hexagonal YGa2 (0001) grown on trigonal SrSb2O6 (10-11) / r²SCAN+rVV10 / d_min (film–substrate) 2.11 Å / interfacial dipole energy -0.408 eV
monoclinic Ta2Se3 (10-1) grown on wurtz-stannite AgCd2GaS4 (100) / r²SCAN+rVV10 / d_min (film–substrate) 2.87 Å / interfacial dipole energy -0.284 eV
MAX-phase V2GaC (0001) grown on X1-La2SiO5 (100) / r²SCAN+rVV10 / d_min (film–substrate) 1.97 Å / interfacial dipole energy 3.81 eV
Pmmn Cu3Al(100) on R-3m Bi4Te3(10-14) / r²SCAN+rVV10 / d_min (film–substrate) 2.61 Å / interfacial dipole energy 0.667 eV
orthorhombic Ru2Si (001) grown on orthorhombic HfGeTe4 (010) / r²SCAN+rVV10 / d_min (film–substrate) 2.49 Å / interfacial dipole energy 0.386 eV
D022 NbGa3 (001) grown on orthorhombic perovskite NaMgF3 (010) / r²SCAN+rVV10 / d_min (film–substrate) 2.35 Å / interfacial dipole energy 1.33 eV
P4/nmm LaOF(001) on Fd-3m Ge(100), fit 2 / r²SCAN+rVV10 / d_min (film–substrate) 2.03 Å / interfacial dipole energy -0.592 eV
orthorhombic YSi (010) grown on cubic Ag3PO4 (110) / r²SCAN+rVV10 / d_min (film–substrate) 2.20 Å / interfacial dipole energy -2.50 eV
orthorhombic ZrGe2 (010) grown on monoclinic HfS3 (001) / r²SCAN+rVV10 / d_min (film–substrate) 2.60 Å / interfacial dipole energy -0.288 eV
body-centered tetragonal In (101) grown on hexagonal LaSeF (0001) / r²SCAN+rVV10 / d_min (film–substrate) 2.81 Å / interfacial dipole energy -0.781 eV
cubic ZrMo2 (110) grown on rhombohedral MgTiO3 (01-12) / r²SCAN+rVV10 / d_min (film–substrate) 2.03 Å / interfacial dipole energy 0.669 eV
C49 ZrSi2 (010) grown on rhombohedral LaCuO2 (01-12) / r²SCAN+rVV10 / d_min (film–substrate) 1.63 Å / interfacial dipole energy 1.94 eV